First-principles data

| formula | space group | system | functional | remark | result |
|---|---|---|---|---|---|
| tetragonal Mn2PtZn | P4/mmm, no. 123 | - | r2SCAN | - | density of states within about 0.4 eV of the Fermi level 0.454 states/eV per atom; largest spin moment on one atom 4.072 μB |
| trigonal IrCo2 | P3m1, no. 156 | uniaxial strain ε = -1% along [1-100] | MACE-MPA-0 (machine-learned potential) | - | energy relative to the unstrained cell 1.581 meV/atom; uniaxial stress, positive in tension -4.108 GPa |
| K2NiF4-type Sr2SnO4 | I4/mmm, no. 139 | - | r²SCAN+rVV10 | - | mean electron effective mass 0.37 m_e |
| MoS2 | - | sheet | PBE | without LO-TO splitting | highest zone-center phonon frequency 458 cm-1 |
| hexagonal InAlO3 | P63/mmc, no. 194 | biaxially strained by -0.5% in the (0001) plane | PET-MAD-S 1.6 (machine-learned potential) | - | energy relative to the unstrained cell 0.609 meV/atom; mean in-plane stress, positive in tension -1.815 GPa |
| In5P3Sb2 | I-4m2 | - | SevenNet-0 (machine-learned potential) | - | shear modulus (Hill average) 14.43 GPa; Young's modulus (Hill average) 38.92 GPa; elastic constant C11 63.20 GPa; elastic constant C12 28.77 GPa; elastic constant C13 34.37 GPa; elastic constant C33 63.66 GPa |
| rhombohedral InGa2AlO6 | R3, no. 146 | biaxially strained by +0.5% in the (0001) plane | PBE | - | volume 10.5 Å³/atom |
| orthorhombic SrPbTi2O6 | Pmm2, no. 25 | at p = 4 GPa | PET-MAD-S 1.6 (machine-learned potential) | - | volume 11.9 Å³/atom |
| Ba2PbMoO6 | P4/mmm | - | revPBE | - | calculated band gap 0.00 eV |
| rhombohedral InGa3P4 | R3m, no. 160 | - | LAK | doubtful: it includes the strain energy of another functional's geometry | formation energy -0.51 eV/atom |
| rhombohedral Sc2InAlO6 | R3, no. 146 | - | SCAN | doubtful: it includes the strain energy of another functional's geometry | formation energy -3.22 eV/atom |
| monoclinic Mg10GaBi | C2, no. 5 | - | SevenNet-0 (machine-learned potential) | - | lowest optical phonon at the zone centre (negative if imaginary) 41.58 cm⁻¹ |